Simulation summary

crystal; case; method; remark; Hf 4f7/2 binding energy shift relative to the substrate peak [eV]
amine-functionalized monoclinic HfO₂(001) bearing 3.8 bridging NH₂ and 3.8 bridging OH groups per square nanometer; "surface Hf atom (bonded to 5 O and N, and to O of the adsorbate; 1.2 Å below the adsorbate-free surface's top heavy atom) beside reacted hexafluoroacetylacetone (enol) (split into C5HF6O2 (on Hf) and H (on O)), coverage 0.95 per nm²"; HSE06 ΔSCF on r2SCAN+rVV10 geometries; "its lab check passed, but had no case like this; the surface is metastable, as it has a lower form; other products may be lower; less sure for a transition metal in a compound"; 0.30